DFT results

1. ScAgZn2 in Fm-3m: optB88-vdW formation enthalpy -0.29 eV atom⁻¹